{"formula": "Li5CuNb2S8", "sg": "P-4m2", "case": "far pair", "xc": "r²SCAN", "minimum Cu–Cu separation [angstrom]": 5.682}